At the DFT (r2SCAN) level, Hg6Cd30BO36 (Cm) (no spin) shows a density of 8.76 g/cm³, a cohesive energy of 3.04 eV/atom and a states at Fermi level of 0.064 per eV per atom.
According to r2SCAN+rVV10, Zn3WO6 (R3) has a shear modulus of 53 GPa and a Young's modulus of 143 GPa.
According to DFT (r2SCAN), pyrite-type MgSe2 (Pa-3) has a shear modulus of 34 GPa and a Young's modulus of 84 GPa.
According to DFT (r2SCAN), the (10-10) surface of Zr3Ru4In (R-3m) has a surface energy of 2.38 J/m2.
According to hybrid DFT (HSE06), InNbF6 (R-3) has a calculated band gap of 3.81 eV.
According to r2SCAN+U, perovskite LaTiO3 (Pnma) has a net magnetic moment of 0.00 μB/atom. Experimentally, LaTiO3 (phase not stated) has a saturation moment per atom of 0.0014 μB (4.2 K, weak ferromagnet).
At the PBEsol against the same mixture relaxed again level, LaZnC (C2/m) (compare: mixture) shows an energy in PBEsol above the mixture of its competing phases of 21 meV per atom.
According to DFT (r2SCAN), RhPt (R-3m) has a bulk modulus of 278 GPa.